Computed values

SG4 gives the (010) face of Ba3Sr3Mg2 (space group Immm) (8.9 Å film) (remark: doubtful: it includes the strain energy of another functional's geometry) a surface energy of 0.42 J/m².
optB88-vdW predicts that the (100) face of YAg2GaAl (space group P4/nmm) (6.2 Å film) (remark: doubtful: it includes the strain energy of another functional's geometry) has a surface energy of 1.33 J/m².
PBEsol predicts that the (100) face of Ti2RuSi2 (space group P4/mbm) (9.2 Å film) has a surface energy of 2.49 J/m².
vdW-DF3-opt2 gives the (010) face of Sc2TiRu3Si3 (space group Amm2) (11.6 Å film) (remark: doubtful: it includes the strain energy of another functional's geometry) a surface energy of 2.44 J/m².
HSE06 gives the (110) face of IrCu8 (space group I4/mmm) (10.8 Å film) (remark: doubtful: it includes the strain energy of another functional's geometry) a surface energy of 1.33 J/m².
r2SCAN predicts that the (10-10) face of MoCo5 (space group P-62m) (3.8 Å film) has a surface energy of 2.66 J/m².
r²SCAN+SOC predicts that the (110) face of Ba2SrMg (space group P4mm) (15.0 Å film) (remark: doubtful: it includes the strain energy of another functional's geometry) has a surface energy of 0.37 J/m².
HSE12s predicts that the (001) face of Ti5Ir6Zn (space group Immm) (12.3 Å film) (remark: doubtful: it includes the strain energy of another functional's geometry) has a surface energy of 2.80 J/m².